beta-Si$_{3}$N$_{4}$ (0001) with 6.0 OH and 6.0 NH groups per nm², reaction N-H* + butanal → N-(butanal·H)*, 1.50 nm² cell, gas at 10 Pa
functional: transition-state theory on rev-vdW-DF2//r2SCAN+rVV10
remark: this method missed its lab check on sticking probabilities; a lower path may exist; the slab has a lower form; with estimated vibrations
log10 of the rate constant of the reaction from the adsorbed state in s⁻¹ (250 °C): -11.2

N$_{2}$_i molecule in a-In-Ga-Zn-O at an In:Ga:Zn atomic ratio of 1:3:2, Fermi level at the conduction band minimum, against N2 gas
functional: HSE06 (relaxed in HSE06)
remark: a learned potential made the glass; not checked against measurements; without dispersion
standard deviation over sites beside voids of the formation energy (charge 0): 0.33 eV

a-Al$_{2}$O$_{3}$ with a surface OH coverage of 7.2 per nm², inhibitor layer of tris(dimethylamino)(methyl)silane (bound by SiMe(NMe2)3 + H* → SiC5H15N2* + C2H7N), 1.11 nm² cell, 0.9 molecules per nm²
functional: r2SCAN+rVV10
remark: one patch of a glass that a learned potential made; the slab has a lower form
highest occupied level of the slab (relative to vacuum): -4.94 eV
lowest unoccupied level of the slab (relative to vacuum): -1.77 eV

amorphous In-Ga-Zn oxide (In:Ga:Zn = 2:1:1), Zn atom (bonded to 5 O; to 4 O without the defect; 2.35 Å from the defect) at interstitial H (charge +1; as a hydroxyl; nearest metals Zn at 2.3 Å, Ga at 2.4 Å, Zn at 2.9 Å, Zn at 3.0 Å and In at 3.0 Å)
functional: DFT (r2SCAN)
remark: such values missed their lab check; a learned potential made the glass; the structure isn't a minimum in HSE06
quadrupole coupling C_Q of ⁶⁷Zn: 16.2 MHz
field-gradient asymmetry η: 0.21

AlN(0001) with three NH$_{2}$ and one NH$_{3}$ per four outermost Al atoms, one on each, Si atom (in Cl5Si2; bonded to 3 Cl and Si) of reacted Si2Cl6 (split into Cl5H2NSi2 (with NH2 from the slab, with no bond to the surface) and Cl (on Al)), coverage 1.00 per nm²
functional: r2SCAN on r2SCAN+rVV10 geometries
remark: the slab has an unscreened polarization field; other products may be lower
Bader charge of Si (ground state): 1.96 e
Bader charge of Si (with the core hole, counting its charge): 1.35 e
adsorbate's gain of Bader electrons with the core hole (which overstates the charge transfer): 0.12

Zr-doped wurtzite Zn$_{0.67}$Mg$_{0.33}$O with Zr on 2.08% of cation sites and charge-compensating vacancies on 2.08% of cation sites, stress-free, one quasi-random Zn30Mg16ZrO48 cell
functional: DFT (LDA)
remark: not checked against measurements
static permittivity perpendicular to c (at fixed strain): 7.68
static permittivity along c (at fixed strain): 10.03

interstitial H in a non-crystalline In-Ga-Zn mixed oxide (In:Ga:Zn = 1:4:1 by moles of metal)
functional: DD-PBE0
remark: a learned potential made the glass; not checked against measurements; in r2SCAN it would probably ionise first at some sites; a larger cell would probably lower r2SCAN's barrier at some sites
standard deviation over sites of the lowest single-hop barrier (charge -1, from H on metal to a hydroxyl): 0.44 eV

the aqueous cleavage of the Si-O bond of SiH2(OH)-OSiH3 (a cluster model of hydrogen silsesquioxane) by water, 3 further explicit waters, in pure water, associative path
functional: PBE0-D3(BJ)/SMD//B3LYP-D4
remark: this method missed its lab check
Gibbs energy of the reactant complex relative to the separated reactants (25 °C): 12.9 kJ/mol
Gibbs energy of the intermediate relative to the separated reactants (adduct, 25 °C): 77.4 kJ/mol
Gibbs energy of the product complex relative to the separated reactants (25 °C): 19.3 kJ/mol

gaseous Zr(CH3O)Cl3
functional: ωB97X-D3(BJ)
dipole moment: 3.65 D

gaseous Ru(Me-amd)(CO)2⁺, singlet, cation of: dicarbonyl(N,N'-dimethylacetamidinato)ruthenium
functional: r2SCAN-D4//ωB97X-D3(BJ)
remark: a ground state's spin is unsure
electronic energy of the triplet relative to the singlet: -0.01 eV

the gas-phase protolysis TaCl5 + CH3CH(CH3)OH → Ta(CH3CH(CH3)O)Cl4 + HCl
functional: ωB97M-V//ωB97X-D3(BJ)
Eckart tunneling factor at the highest transition state (100 °C): 1
Eckart tunneling factor at the highest transition state (200 °C): 1
Eckart tunneling factor at the highest transition state (300 °C): 1
Eckart tunneling factor at the highest transition state (400 °C): 1

gaseous SiCl(OMe), name: chloro(methoxo)silicon
functional: ωB97X-D3(BJ)
Hirshfeld charge on the Si atom: 0.30 e
Hirshfeld charge on the Cl atom: -0.17 e
Hirshfeld charge on the methoxo ligand: -0.12 e

Si adatom on the mixed Ni–Si termination of L1_2-type Ni$_{3}$Si(111), ideal cut
functional: RPBE
remark: not checked against measurements; uses lower magnetic states in which it wasn't relaxed
effective formation energy (against the bulk, stoichiometric crystal at 300 °C): 0.81 eV

reaction Ru(PhEt)* + O* → Ru(cyclo[C(CHCH3)CHCHCHCHCH])* + OH* on Ru(0001), PhEt: ethylbenzene
functional: r2SCAN+rVV10//rev-vdW-DF2
remark: the same calculation in rev-vdW-DF2 missed its lab check; the barrier may be too low, as DFT didn't follow the whole path
activation barrier from the separately adsorbed reactants: 1.53 eV

zinc-blende InP, As on the In site, neutral
functional: HSE06 (partly with r2SCAN force constants) + T-matrix and Boltzmann transport
remark: the same calculation in r2SCAN missed its lab check; from a small supercell, whose images affect the defect strongly
lattice thermal conductivity at 300 K (1e17 defects/cm³): 69.5 W/(m K)
lattice thermal conductivity at 300 K (1e18 defects/cm³): 58.3 W/(m K)
lattice thermal conductivity at 300 K (1e19 defects/cm³): 37.5 W/(m K)
lattice thermal conductivity at 300 K (1e20 defects/cm³): 17.4 W/(m K)
lattice thermal conductivity at 300 K (1e21 defects/cm³): 5.75 W/(m K)

amorphous InGaZnO_x (In/Ga/Zn molar ratio 2/1/2), O atom (bonded to 1 In, 1 Ga and 1 Zn; 3.26 Å from the defect) at an O vacancy holding one H (charge +1; as H on metal; the missing O was bonded to 2 In, 1 Ga and 1 Zn; nearest metals Zn at 1.9 Å, In at 2.2 Å, Ga at 2.4 Å, In at 2.6 Å and Zn at 3.1 Å)
functional: HSE06 on r2SCAN geometries
remark: such values missed their lab check; a learned potential made the glass
quadrupole coupling C_Q of ¹⁷O: 3.51 MHz